| Compound | Space group | System | Functional | Relaxed interlayer distance between layers 1 and 2 from the top [Å] | Relaxed interlayer distance between layers 2 and 3 from the top [Å] | Relaxed interlayer distance between layers 3 and 4 from the top [Å] |
|---|---|---|---|---|---|---|
| AuAl2 | Fm-3m | free-standing 1.49 nm thick (110) film, 7 atomic layers | DFT (r2SCAN) | 2.105 | 2.117 | 2.115 |